Simulation summary

We ran r²SCAN on U2Hf [P6/mmm] and found that its E_f is 0.08 eV/atom.

We ran BEEF-vdW on ScAgGa [P-62m] and found that its E_f is -0.35 eV/atom.

When orthorhombic Co4Fe5Si3 [Imm2, #44] is calculated with HSE, the E_f is -0.37 eV/atom.

When rhombohedral In2O6PbZr [R3, #146] is calculated with DFT-LDA (remark: doubtful: it includes the strain energy of another functional's geometry), the E_f is -2.25 eV/atom.

We ran GGA-PBEsol on monoclinic CoP2Ru [P21/m, #11] and found that its E_f is -0.66 eV/atom.

When cubic AlCo2Ge [Fm-3m, #225] is calculated with rSCAN (remark: doubtful: it includes the strain energy of another functional's geometry), the E_f is -0.28 eV/atom.

When tetragonal NbSn [I4/mmm, #139] is calculated with RPA@r²SCAN, the E_f is -0.08 eV/atom.

We ran HSE on monoclinic AgAu2Cu2In2 [C2/m, #12] (remark: doubtful: it includes the strain energy of another functional's geometry) and found that its E_f is -0.10 eV/atom.

When hexagonal HgKRbSb [P-6m2, #187] is calculated with PET-OMAD-S (machine-learned potential), the E_f is -0.32 eV/atom.

We ran HSE on V6PtAl [Pm-3] (remark: doubtful: it includes the strain energy of another functional's geometry) and found that its E_f is -0.40 eV/atom.

When tetragonal SiTiZr [P4/nmm, #129] is calculated with mBEEF, the E_f is -0.41 eV/atom.

When GaBAs2 [R3m] is calculated with r²SCAN, the E_f is -0.07 eV/atom.

We ran GGA-PBEsol on Mg3CuO4 [Cmmm] and found that its E_f is -2.15 eV/atom.

We ran vdW-DF-C09 on trigonal Pt2S3Se3Sn [P3m1, #156] and found that its E_f is -0.42 eV/atom.

When monoclinic Ag4Bi [C2/m, #12] is calculated with PET-MAD-S 1.6 (machine-learned potential), the E_f is 0.08 eV/atom.

When LaY2RhPd2Sn3 [Amm2] is calculated with GGA-PBEsol, the E_f is -0.98 eV/atom.

When TaRh [P4/nmm] is calculated with rSCAN (remark: doubtful: it includes the strain energy of another functional's geometry), the E_f is -0.45 eV/atom.

When Ni5GeSi [P4/mmm] is calculated with GGA-PBEsol, the E_f is -0.40 eV/atom.

When orthorhombic BrGeH3 [Cmc21, #36] is calculated with rVV10, the E_f is -0.17 eV/atom.

When Cu3PS4 [I-42m] is calculated with PET-OMat-S (machine-learned potential), the E_f is -0.28 eV/atom.

When trigonal AgCoSn2 [P-3m1, #164] is calculated with GGA-PBEsol, the E_f is -0.05 eV/atom.

When trigonal Co6Ge3Pt2Si [P3m1, #156] is calculated with PET-OMat-S (machine-learned potential), the E_f is -0.19 eV/atom.

We ran GGA-PBEsol on BaMg5Hg2 [Immm] and found that its E_f is -0.30 eV/atom.

When orthorhombic AsB2In2PSb2 [Amm2, #38] is calculated with MACE-MPA-0 (machine-learned potential), the E_f is 0.14 eV/atom.

We ran RPA@r²SCAN on tetragonal Fe4Ti3V [P4/mmm, #123] (remark: doubtful: it includes the strain energy of another functional's geometry) and found that its E_f is -0.27 eV/atom.

When Ta2MoTe3S3 [Cm] is calculated with rev-vdW-DF2, the E_f is -0.70 eV/atom.

We ran GGA-PBEsol on tetragonal MnPt2Ta [I4/mmm, #139] and found that its E_f is -0.58 eV/atom.

We ran DFT-LDA on orthorhombic Hg3MgS4 [Amm2, #38] and found that its E_f is -0.59 eV/atom.

When trigonal Al2Hf2LiNi3 [P3m1, #156] is calculated with MACE-MPA-0 (machine-learned potential), the E_f is -0.46 eV/atom.

When orthorhombic Ba2CaOP2Sr [Cmme, #67] is calculated with MS-PBEl, the E_f is -1.65 eV/atom.

When Ti2Mo2AgCu5 [P4mm] is calculated with WC (remark: doubtful: it includes the strain energy of another functional's geometry), the E_f is 0.08 eV/atom.

When monoclinic CaCl6Sr2 [C2/m, #12] is calculated with PBEsol+D3(BJ) (remark: doubtful: it includes the strain energy of another functional's geometry), the E_f is -2.58 eV/atom.